Computed values

compound & symmetry & system & theory & remark & change in relaxed work of separation per C atom (bulk-to-surface segregation energy, negative if embrittling) [eV] & change in relaxed work of separation ΔW$_{sep}$/W$_{sep}$,0 relative to the pure crystal [%] & relaxed W$_{sep}$ (total for the two surfaces) [J/m2] \\
\hline
cobalt disilicide & Fm$\bar{3}$m & cleavage through a sheet of C on Si sites in the (111) plane, fluorite-type structure, 2.05 C per nm² or 1 per 4 primitive cells of the plane, neutral cell, cut between atomic planes 1.53 Å apart, with Si outermost on both sides & PBEsol on rescaled r²SCAN geometries & not checked against measurements; may be of another magnetic state & -0.60 & -5.8 & 3.22 \\